DFT results

We ran r2SCAN+rVV10 on the (112) surface of Ta2Co2GaSb (space group I-42d) (no spin) (remark: may be polar) and found that its surface energy is 2.5 J/m^2.
We ran r2SCAN+rVV10 on the (11$\bar{2}$0) facet of Cd5 S1 Te4 (space group R3m) and found that its surface energy is 0.3 J/m^2.
We ran r2SCAN on the (1 3 1) facet of As1 Fe2 (space group Amm2) and found that its surface energy is 0.8 J/m^2.
When the (20-21) surface of InTi4N3 (space group P63/mmc) is calculated with r2SCAN, the surface energy is 2.0 J/m^2.
When the (1 0 1) facet of Al2 O7 Si2 (space group Pnma) is calculated with r2SCAN, the surface energy is 0.9 J/m^2.
We ran r2SCAN on the (0 0 1) facet of Mg3 O16 Pt4 Zn5 (space group Cm) (remark: may be polar) and found that its surface energy is 1.5 J/m^2.
When the (1 1 2) facet of Ni4 Sc1 Si1 (space group Cccm) (ISPIN = 1) is calculated with r2SCAN, the surface energy is 2.2 J/m^2.
We ran r2SCAN on the (1 0 1) facet of Gd1 N4 P1 Si1 (space group I$\bar{4}$) (remark: may be polar) and found that its surface energy is 1.9 J/m^2.